We ran r2SCAN+rVV10 on Sb2As (space group C2/m) and found that its reflectance (450 nm) is 86 %, its reflectance (550 nm) is 85 %, its reflectance (633 nm) is 85 % and its reflectance (650 nm) is 85 %. When La2Ga3 (space group Cmcm) is calculated with DFT-r2SCAN, the reflectance (450 nm) is 48 %, the reflectance (550 nm) is 51 %, the reflectance (633 nm) is 49 % and the reflectance (650 nm) is 49 %. We ran DFT-r2SCAN on ordered SrIn0.25Ga0.75 (space group Pmm2) and found that its reflectance (450 nm) is 44 %, its reflectance (550 nm) is 44 %, its reflectance (633 nm) is 44 % and its reflectance (650 nm) is 45 %. We ran DFT-r2SCAN on SrGaSn (space group P3m1) and found that its reflectance (450 nm) is 42 %, its reflectance (550 nm) is 46 %, its reflectance (633 nm) is 51 % and its reflectance (650 nm) is 51 %. We ran DFT-r2SCAN on TiRh2Pt (space group P4/mmm) and found that its reflectance (450 nm) is 72 %, its reflectance (550 nm) is 64 %, its reflectance (633 nm) is 65 % and its reflectance (650 nm) is 67 %. We ran DFT-r2SCAN on ordered Ba0.5Sr0.5Zn (space group P4/mmm) and found that its reflectance (450 nm) is 62 %, its reflectance (550 nm) is 60 %, its reflectance (633 nm) is 61 % and its reflectance (650 nm) is 60 %. When LaPtBi2 (space group P4/nmm) is calculated with r2SCAN+rVV10, the reflectance (450 nm) is 45 %, the reflectance (550 nm) is 53 %, the reflectance (633 nm) is 56 % and the reflectance (650 nm) is 56 %. When La2PdGe (space group Amm2) is calculated with DFT-r2SCAN, the reflectance (450 nm) is 41 %, the reflectance (550 nm) is 47 %, the reflectance (633 nm) is 48 % and the reflectance (650 nm) is 49 %. We ran DFT-r2SCAN on Co6RhIr (space group P-6m2) and found that its reflectance (450 nm) is 69 %, its reflectance (550 nm) is 68 %, its reflectance (633 nm) is 66 % and its reflectance (650 nm) is 66 %. We ran DFT-r2SCAN on Zr2Rh3Al (space group P63/mmc) and found that its reflectance (450 nm) is 57 %, its reflectance (550 nm) is 61 %, its reflectance (633 nm) is 64 % and its reflectance (650 nm) is 64 %. When TiTaNb4 (space group C2/m) is calculated with DFT-r2SCAN, the reflectance (450 nm) is 53 %, the reflectance (550 nm) is 50 %, the reflectance (633 nm) is 55 % and the reflectance (650 nm) is 58 %. We ran DFT-r2SCAN on Ce2Ir5B2 (space group R-3m) and found that its reflectance (450 nm) is 56 %, its reflectance (550 nm) is 58 %, its reflectance (633 nm) is 59 % and its reflectance (650 nm) is 59 %. When VRu2Rh8 (space group C2/m) is calculated with DFT-r2SCAN, the reflectance (450 nm) is 78 %, the reflectance (550 nm) is 79 %, the reflectance (633 nm) is 79 % and the reflectance (650 nm) is 79 %. We ran DFT-r2SCAN on NiIn2 (space group Fddd) and found that its reflectance (450 nm) is 60 %, its reflectance (550 nm) is 54 %, its reflectance (633 nm) is 50 % and its reflectance (650 nm) is 49 %. When ZrAl2B6 (space group P6/mmm) is calculated with DFT-r2SCAN, the reflectance (450 nm) is 45 %, the reflectance (550 nm) is 46 %, the reflectance (633 nm) is 54 % and the reflectance (650 nm) is 55 %. When Ti2Ir5Pt (space group Pbam) is calculated with DFT-r2SCAN, the reflectance (450 nm) is 65 %, the reflectance (550 nm) is 62 %, the reflectance (633 nm) is 60 % and the reflectance (650 nm) is 59 %.